Formula, Space group, Case, Functional, Remark, Result, experiment
"hydroxylated monoclinic ZrO2(-111), with 4.5 bridging OH per nm²", -, "reaction Mo(C6H6)2 → Mo(C6H6)* + C6H6, 1.33 nm² cell", optB88-vdW//r2SCAN+rVV10, not checked against measurements; a structure isn't fully relaxed, energy of the separated products relative to the separated reactants -0.18 eV, -
gas-phase dissociation TeCl(OMe) → TeCl + OCH3, -, -, r2SCAN-D4//ωB97X-D3(BJ), not checked against measurements, bond dissociation energy (BDE) at 0 K 2.05 eV, -
AlEt3 adsorbed on amorphous InGaZnO4 with 6.9 OH per nm², -, "molecular adsorption, coverage 0.86 nm⁻²", r2SCAN+rVV10, "one small patch, and a learned potential made the glass; the surface is metastable, as it has a lower form; at best metastable, as a reacted form is lower in r2SCAN+rVV10", "E_def(surface) 0.23 eV; E(adsorbate in adsorbed geometry) − E(relaxed free adsorbate) 0.36 eV; ΔE_int of the deformed adsorbate and slab -2.67 eV; ΔEc,nl on adsorption (nonlocal dispersion term) -0.54 eV", -
Mo((CH3)3CN) adsorbed on Mo/N-terminated β-Mo2N(001), -, -, rev-vdW-DF2, the program warned about an electronic state, shortest bond from adsorbate Mo to surface Mo 2.60 angstrom; smallest bond length between N of the adsorbate and Mo of the surface 2.04 angstrom; C–C bond distance in the adsorbate 1.54 angstrom; Mo–N bond distance in the adsorbate 1.89 angstrom; C–N bond distance in the adsorbate 1.46 angstrom, -
"aluminum-doped HfO2, monoclinic P21/c polymorph, 6.25% cation-site substitution, 1.56% of O sites vacant as compensation", -, "film constrained in plane to the (111) net of the polar phase, biaxially strained by +1%, own lowest-energy orientation, alloy modeled by one Hf30Al2O63 SQS", r²SCAN, not checked against measurements; the monoclinic phase is strongly distorted, ΔE vs. polar Pca21 film 9.5 meV per formula unit, -
gas-phase formation of AlCl2I and HCl from AlCl3 and HI by protonolysis, -, -, ωB97X-D3(BJ), -, r(H–Cl) for the bond formed in the second product 1.28 angstrom; H–Cl Mayer bond order in the second product (new bond) 0.99, -
"rs-MgO (16-f.u. supercell, 4 Mg replaced with Ca)", -, "one special quasirandom structure, stress-free, space group P1, pseudo-cubic axes ordered a ≤ b ≤ c", r2SCAN+rVV10, not checked against measurements, unit cell parameter a 4.347 angstrom; unit-cell dimension b 4.348 angstrom; unit cell parameter c 4.382 angstrom; cell volume divided by the number of formula units 20.71 Å³; greatest deviation of any interaxial angle from 90° 0.3 °, -
one N atom replacing one O atom in amorphous Ga-Zn oxide (Ga:Zn atomic ratio 2:1), -, "at an O site with original bond lengths of 1.82 and 1.84 Å (Ga–O) and 1.95 Å (Zn–O), EF at the CBM, relative to ½N2 and ½O2", DD-PBE0, "a learned potential made the glass; not checked against measurements, and a related check on crystals missed; one site in one model", formation energy in charge state +1 6.77 eV; formation energy in charge state -1 3.05 eV, -
Sb replacing Cu at the Σ5 [001](210) symmetrical tilt boundary of fcc Cu, -, "GB doped with 1 Sb per 0.14 nm², tension along z (GB normal) at 0 K, εxx = εyy = 0, 30-site bicrystal, min. width 3.6 Å, inter-GB distance 12 Å, εzz referred to the undoped bicrystal length, σzz > 0 for tension", r²SCAN, not fully relaxed, σn at ε = 19.5% 8.3 GPa; σn at ε = 21% 9.5 GPa, -
hydrogen-passivated germanium (110) surface outside the reaction site, -, "reaction SiH3CH3(g) → SiH2CH3* + H* (dissociative adsorption) at two bonded surface atoms (bare Ge and bare Ge), lateral cell area of 1.36 nm²", HSE06-D3(BJ)//r2SCAN+rVV10 with a CCSD(T) cluster correction, not checked against measurements, E_ads before reaction (negative = bound) -0.44 eV; E(product) − E(separated reactants) -1.78 eV, -
bare Pnma-NiSi(010) (shortest cell edge along b), -, "surface Si atom (bonded to 4 Ni and Si, and to Cl of the adsorbate; level with the adsorbate-free surface's top heavy atom; one of 3 alike) beside reacted GeCl4 (split into Cl3Ge (on Ni and Si) and Cl (on Si)), surface coverage 0.89 nm⁻²", r2SCAN ΔSCF on r2SCAN+rVV10 geometries, "its lab check passed, but had no case like this; the thin slab distorts; the surface is metastable, as it has a lower form; other products may be lower", "binding energy of the Si 2p3/2 photoemission line (zero at the Fermi level, calibrated using one measured line) 99.92 eV; ΔBE(Si 2p3/2) vs. the substrate peak 0.35 eV; Si 2p3/2 core-level shift excluding final-state screening, relative to the same line of the substrate 0.28 eV; ΔBE_final(Si 2p3/2) vs. substrate peak 0.07 eV", -
peroxo species hosting self-trapped holes (charge state +2) in amorphous In-Ga-Zn-O (cation composition 1:3:6), -, "charge +2, as a peroxide ion, with O bonded to Zn at 1.91 Å, Zn at 2.05 Å, and O bonded to Zn at 2.04 Å, Zn at 2.06 Å, Zn at 2.10 Å", r²SCAN, a learned potential made the glass, length of the O-O bond 1.495 angstrom; highest harmonic wavenumber of the defect with the host atoms frozen 841 cm-1; ⟨q_Bader⟩ of those O atoms -0.71 e, -
amorphous indium gallium oxide with an atomic In:Ga ratio of 1:5, -, "In atom (bonded to 5 O; 2.83 Å from the defect) at interstitial H (charge -1; as H on metal; nearest metals Ga at 1.7 Å, In at 2.3 Å, Ga at 2.5 Å, In at 2.8 Å and In at 3.1 Å)", r²SCAN, "such values missed their lab check, which had only other elements; a learned potential made the glass; usually not the lowest form at this charge", ¹¹⁵In NQCC (C_Q) 320 MHz; EFG asymmetry parameter η 0.29, -
SiO2/Al0.25Ga0.75N structure with polar interfaces, -, N atom (bonded to 2 Al at 1.90 to 1.92 Å and 2 Ga at 1.98 to 2.00 Å; 3.2 Å into the Al0.25Ga0.75N from the interface at the N face (000-1) of Al0.25Ga0.75N) in a stack, HSE06 ΔSCF, atoms' shifts narrowly missed their lab check; one small model of the interface, ΔBE(N 1s) vs. the Al0.25Ga0.75N interior mean 0.13 eV, -
amorphous HfO2 with a surface OH concentration of 6.7 per nm², -, "reaction O-H* + O-Hf(NEtMe)3* → (O)2Hf(NEtMe)2* + HNEtMe (later ligand exchange; following O-H* + Hf(NEtMe)4 → O-Hf(NEtMe)3* + HNEtMe; the grafted Hf is bonded to two O and one OH of the surface), lateral cell area of 1.19 nm²", HSE06-D3(BJ)//r2SCAN+rVV10, not checked against measurements; one patch of a glass that a learned potential made, "reaction energy to the separated products at the best site found 0.57 eV; ΔEr to the adsorbed product state, prior to desorption -0.19 eV", -
GaP, -, "Si at the P position (Si_P), charge state -1, free-carrier scattering neglected, defect concentration 1 × 10²⁰ cm⁻³", PBEsol (partly with r2SCAN force constants) + T-matrix and Boltzmann transport, the same calculation in r2SCAN missed its lab check on dopants that give free carriers; the defect's scattering is probably a little low, mean phonon relaxation rate due to defect scattering at 0.5 THz 0.0014 ns⁻¹; mean phonon relaxation rate due to defect scattering at 1 THz 0.026 ns⁻¹; mean phonon relaxation rate due to defect scattering at 1.5 THz 0.19 ns⁻¹; mean phonon relaxation rate due to defect scattering at 2 THz 1.6 ns⁻¹; mean phonon relaxation rate due to defect scattering at 3 THz 23 ns⁻¹, -
"Si(100)-(2×1), with one H on each dimer atom", -, "band of the rock of CH3 bonded to C (mixed with the C-C stretch of CH3 bonded to C; rock of CH3 bonded to N; the 2nd highest in wavenumber of 4 such; 4 modes per cell) at the reacting site after the step Si-H* + Hf(NEtMe)4 → Si-Hf(NEtMe)3* + HNEtMe, 1.2 nm² cell", r2SCAN+rVV10, the product may have lower forms, mean harmonic wavenumber weighted by IR intensity 1078 cm-1, -
surface reaction Ti(CH3C(CH2)CH3)Cl3(ads) → TiCl3(ads) + CH3C(CH2)CH3(ads) on Al-terminated Al3Ti(110), -, -, rev-vdW-DF2, "this method missed its lab check; the barrier may be far too high, as the path may not begin at the reactant's lowest pose", transition-state energy relative to the adsorbed reactant 0.59 eV, -
aqueous complexation reaction [Ge(OH)6]²⁻ + C6H6O2 = [Ge(C6H4O2)(OH)4]²⁻ + 2 H2O, -, "ligand, in any protonation state: catecholate", PBE0-D3(BJ)/SMD//B3LYP-D4 with 12 explicit outer waters, "not checked against measurements, and ωB97M-V/SMD's mean absolute error on binding constants is 1.8 log units", log10 equilibrium constant (25 °C) 11.3, -
D022 Al3Nb, "I4/mmm, No. 139", -, r²SCAN, -, unit-cell parameter a 3.834 angstrom; unit-cell parameter c 8.579 angstrom, "a = 3.841, c = 8.609 Å (D0_22)"
"hydrogen-occupied oxygen vacancy (one H) in a-In-Ga-Zn-O, metal atomic ratio In:Ga:Zn = 10:1:1", -, "total charge -1, r(In–H) = 1.78 Å, r(H···O) = 2.63 Å to the nearest O", r²SCAN, a learned potential made the glass; this method's wavenumbers just missed their lab check, ω_max of H (harmonic) 1570 cm-1; Bader charge on H -0.43 e, -
amorphous indium gallium oxide with an atomic In:Ga ratio of 3:1, -, "O atom (bonded to 3 In at 2.06 to 2.13 Å), no defects, quench #2", HSE06 on r2SCAN geometries, such values missed their lab check; a learned potential made the glass, ¹⁷O quadrupolar coupling constant C_Q 3.41 MHz, -
Al(CH3)Cl* → AlCl* + CH3* on Al/Rh-terminated RhAl(110), -, -, optB88-vdW//rev-vdW-DF2, the same calculation in rev-vdW-DF2 missed its lab check, transition-state energy relative to the adsorbed reactant 0.50 eV, -
"methylated amorphous SiO2 (a model of SiOCH), with 2.8 Si-CH3 and 1.4 OH per nm²", -, "reaction O-H* + Hf(NMe2)4 → O-Hf(NMe2)3* + HNMe2 (Hf(NMe2)4 = tetrakis(dimethylamido)hafnium) at a full inhibitor layer of butylphosphonic acid (bound by BuPO3H2 + OH* → PC4H10O3* + H2O; 0.7 per nm²), 1.45 nm² cell", r2SCAN+rVV10, not checked against measurements; one patch of a glass that a learned potential made; the slab may have a lower form, reaction energy from the separated reactants to the adsorbed products -1.70 eV; energy of the separated products relative to the separated reactants -0.92 eV, -